DFT results

Crystal, Symmetry, System, Functional, Surface energy [J/m²]
Au2Mg4Sn (0001) surface, "R-3m, No. 166", t_film = 7.7 Å, r2SCAN+SOC, 0.82
Ag2Sn (100) surface, "I4/mmm, No. 139", t_film = 3.6 Å, PET-OMat-S (machine-learned potential), 0.61
ErO2Rb (11-20) surface, "R-3m, No. 166", t_film = 5.2 Å, DFT (PBEsol), 1.10
LaPd4Sn6 (001) surface, "I-42m, No. 121", t_film = 5.0 Å, MACE-MPA-0 (machine-learned potential), 0.64